DFT results

Compound, System, Functional, Remark, "Mean Cl-Ir ICOHP (added Cl bonded to 3 Ir, in an fcc hollow) [eV]", "Mean Cl-Ir bond order ICOBI (added Cl bonded to 3 Ir, in an fcc hollow)"
"initially bare Ir(111), after adsorbing 3.9 Cl per nm²", 0.76 nm² cell, r2SCAN+rVV10, from a provisional projection, -1.68, 0.24